| Compound | Space group | Case | Theory | Remark | Result |
|---|---|---|---|---|---|
| a-InGaZnO4 model prepared by cooling at 3 K/ps | - | Zn atom (bonded to 4 O; 3.52 Å from the defect) at an O vacancy holding two H (charge 0; as two H on metals; the missing O was bonded to 2 In and 1 Zn; nearest metals In at 2.0 Å, In at 2.1 Å, Zn at 2.2 Å, Ga at 2.9 Å and Zn at 3.3 Å) | LAK on r2SCAN geometries | such values missed their lab check; a learned potential made the glass | zinc-67 quadrupolar coupling C_Q -23.2 MHz |
| organosilicate glass (SiCOH) with CH3/Si = 1/3 (Si30C10O55H30 model) | - | reaction Si-O + HCl → Si-Cl + H-O of one molecule with one Si-O bond, avg. over 3 typical bond sites | PBE0-D3(BJ) on r2SCAN+rVV10 geometries | barely checked against measurements; the glass is a bond-switching model; probably about 0.2 eV too low, to judge by coupled cluster on molecules; at some sites a higher saddle may lie on the way | transition-state energy relative to the gas-phase molecule and pristine glass 1.49 eV; activation energy relative to the molecule's lowest-energy state next to the bond 1.55 eV |
| I abstraction from SiI3OC(CH3)(CHC(CH3)(O))* by the Ru/Si-terminated CsCl-type RuSi(110) surface to give SiI2OC(CH3)(CHC(CH3)(O))* and I* | - | - | rev-vdW-DF2 | this method missed its lab check; it probably has a faster way to split | transition-state energy referenced to the vapour-phase reactant -1.59 eV |
| wurtzite AlN with Mg on 16.7% of the cation sites and Ta on 8.33% of the cation sites | - | stress-free, one quasi-random Al36Mg8Ta4N48 cell | LDA | the same calculation in r2SCAN+rVV10 missed its lab check | k_t² 13.3 % |
| bare Pnma-NiSi(010) (shortest cell edge along b) | - | surface Ni atom (bonded to 4 Si, and to Mg of the adsorbate; level with the adsorbate-free surface's top heavy atom) beside reacted MgCp2 (split into C5H5Mg (on Ni) and C5H5 (on Ni and Si)), adsorption density 0.89 nm⁻² | RPBE ΔSCF on r2SCAN+rVV10 geometries | its lab check passed, but had no case like this; the thin slab distorts; the surface is metastable, as it has a lower form; its calibration, in a metal, may not carry over; other products may be lower | nickel 2p3/2 electron binding energy below the Fermi level after calibration against a single experimental peak 853.05 eV |
| carbon | Fd-3m, cubic | Be_C center, M_tot = 2 μ_B at q = 0, M_tot = 1 μ_B at q = -1 | HISS | the spin is unsure; this method missed its lab check | acceptor ionization energy (0/-) 1.25 eV; (0/-) thermodynamic transition level below the conduction band edge 4.77 eV |
| amorphous Ta2O5 film surface with an areal OH density of 4.7/nm² | - | reaction O-H* + Hf(NMe2)4 → O-Hf(NMe2)3* + HNMe2 (Hf(NMe2)4 = tetrakis(dimethylamido)hafnium) at a full inhibitor layer of (dimethylamino)trimethylsilane (bound by SiMe3(NMe2) + H* → SiC3H9* + C2H7N; 3.9 per nm²), less one molecule per cell,, at a gas pressure of 10 Pa, in a 1.27 nm² simulation cell | transition-state theory on rev-vdW-DF2//r2SCAN+rVV10 | not checked against measurements; an unconfirmed saddle; one patch of a glass that a learned potential made; the slab has a lower form; with estimated vibrations | k_B T² d ln k/dT for the reaction from the adsorbed state at 250 °C 0.40 eV; lg(k/s⁻¹) for the reaction starting from the adsorbed state, 250 °C 5.8; log10 of the reverse rate constant in s⁻¹ at 250 °C 11.6; log10 of the reaction probability per surface collision at 250 °C -9.0 |
| gaseous InCl3(thf)⁺ | - | doublet, cation of: trichloro(tetrahydrofuran)indium | ωB97X-D3(BJ) | - | zero-point energy 3.353 eV |
| gaseous FeF(CO)3 | - | name: tricarbonylfluoroiron | ωB97M-V//ωB97X-D3(BJ) | a ground state's spin is unsure | energy of the relaxed cation relative to the cation at the neutral geometry -0.66 eV |
| a 2-atom Ru cluster on Rh(111) | - | lowest flat-lying form | PBEsol | its magnetic state differs between methods | shortest Ru-Ru distance in the cluster 2.27 Å; nearest-neighbor distance to a surface Rh atom 2.37 Å; q_B(cluster) 0.27 e; net Hirshfeld spin moment of the cluster 0.0 μ_B; energy to detach the cluster from the support with its shape held frozen (positive if bound) 7.70 eV |
| Gd/Ta co-substituted Pca2₁ ZrO2 (Gd on 12.5% of cation sites, Ta on 12.5% of cation sites) | - | zero stress, one Zr24Gd4Ta4O64 SQS supercell, coherent switching, oxygen moving across the cation planes, Pbcm pathway | r2SCAN | not checked against measurements | energy barrier for polarization reversal 128.2 meV per formula unit; ΔE between final and initial polarization states, E_final − E_initial, with dopants kept on their original sites 0.5 meV per formula unit; P_s along c (ΔP/2) 69.1 μC/cm2 |
| wurtzite-structure GaN with 16.7% of its cation sites occupied by Y | - | (0001) layer biaxially strained by +2%, one Ga40Y8N48 quasirandom cell, no configurational averaging | r2SCAN+rVV10 | - | volume per cation 25.09 Å³; c/a 1.541; average internal parameter u 0.3896; in-plane film stress, averaged over the two in-plane directions (tensile > 0) 6.2 GPa |
| alpha-aluminum(III) oxide | - | Be_Al center | DD-RSH-CAM | this charge state isn't settled | minimum Be–O interatomic distance in charge state +3 1.56 Å; Be off-site displacement, q = +3 0.78 Å; minimum Be–O interatomic distance in charge state +1 1.61 Å; Be off-site displacement, q = +1 0.53 Å; minimum Be–O interatomic distance in charge state 0 1.59 Å; Be off-site displacement, q = 0 0.73 Å |
| Bi–NH2 bond cleavage in gas-phase Bi(NH2) | - | - | r2SCAN-D4//ωB97X-D3(BJ) | not checked against measurements | bond cleavage energy at 0 K 1.96 eV |
| the gas-phase reaction SiBr4 + H2O → SiBr3(OH) + HBr | - | - | transition-state theory on PBE0-D3(BJ) | not checked against measurements; the barrier from the reactants' complex may be much higher | log10 of the pseudo-first-order rate coefficient (s⁻¹) at 200 °C under 100 Pa of the co-reactant -5.4; log10 of the pseudo-first-order rate coefficient (s⁻¹) at 300 °C under 100 Pa of the co-reactant -3.9; log10 of the pseudo-first-order rate coefficient (s⁻¹) at 400 °C under 100 Pa of the co-reactant -2.8 |
| Mn substituting for Cu at the (211) twin boundary in θ-CuAl2 | - | boundary loaded with 2.71 solute atoms per nm² | LDA + Landauer transport | the same calculation in r2SCAN missed its lab check on pure metals' clean boundaries; may include another fault beside the boundary; what a magnetic solute adds depends strongly on the functional; the functionals differ on the solute's moment; may not be converged | additional specific resistance due to the solute 0.248 fΩ m²; specific resistance 1.10 fΩ m²; R̄ 52.4 %; Landauer–Büttiker conductance per unit area 0.4770 ×10¹⁵ S/m² |